Calculated properties

[r2SCAN] Mg(BF4)2 (P-3m1): electronic dielectric constant = 1.78, frequency of the softest optical mode at the Brillouin-zone center = 24 cm^-1, highest optical phonon frequency for q → 0 including the nonanalytic term = 1319 cm^-1
[r2SCAN] β-cristobalite SiO2 (I-42d): electronic dielectric constant = 2.13, frequency of the softest optical mode at the Brillouin-zone center = 118 cm^-1, highest optical phonon frequency for q → 0 including the nonanalytic term = 1259 cm^-1 [experiment: SiO2 (phase not stated): electronic permittivity = 2.37]
[HSE06] InPaO3 (Pm-3m): electronic dielectric constant = 5.71, frequency of the softest optical mode at the Brillouin-zone center = -29 cm^-1, highest optical phonon frequency for q → 0 including the nonanalytic term = 628 cm^-1
[r2SCANh] ordered Sr0.5Ca0.5TaNbO6 (P2/c): electronic dielectric constant = 3.98, frequency of the softest optical mode at the Brillouin-zone center = 53 cm^-1, highest optical phonon frequency for q → 0 including the nonanalytic term = 923 cm^-1
[r2SCAN] ordered Hf0.5Ti0.5O2 (I41/amd): electronic dielectric constant = 4.63, frequency of the softest optical mode at the Brillouin-zone center = 105 cm^-1, highest optical phonon frequency for q → 0 including the nonanalytic term = 928 cm^-1
[r2SCAN] LiBiS2 (Fd-3m): electronic dielectric constant = 8.53, frequency of the softest optical mode at the Brillouin-zone center = 40 cm^-1, highest optical phonon frequency for q → 0 including the nonanalytic term = 306 cm^-1, average polar-mode frequency ⟨ω⟩ = 66 cm^-1
[PBE0] Ba2LuTaO6 (Fm-3m): electronic dielectric constant = 4.08, frequency of the softest optical mode at the Brillouin-zone center = -45 cm^-1, highest optical phonon frequency for q → 0 including the nonanalytic term = 838 cm^-1
[HSE06] In2Ge2O7 (Fd-3m): electronic dielectric constant = 4.06, frequency of the softest optical mode at the Brillouin-zone center = 42 cm^-1, highest optical phonon frequency for q → 0 including the nonanalytic term = 829 cm^-1
[r2SCANh] CdTa2O6 (Pmn21): electronic dielectric constant = 4.85, frequency of the softest optical mode at the Brillouin-zone center = 48 cm^-1, highest optical phonon frequency for q → 0 including the nonanalytic term = 955 cm^-1
[r2SCANh] MgW2O7 (P21/m): electronic dielectric constant = 3.45, frequency of the softest optical mode at the Brillouin-zone center = 50 cm^-1, highest optical phonon frequency for q → 0 including the nonanalytic term = 1078 cm^-1
[r2SCAN] Ca2Zr7O16 (C2/m): electronic dielectric constant = 4.41, frequency of the softest optical mode at the Brillouin-zone center = -141 cm^-1, highest optical phonon frequency for q → 0 including the nonanalytic term = 799 cm^-1
[HSE06, on the structure from r2SCAN+U] Na4MgFe3(PO4)4 (P-1): electronic dielectric constant = 2.77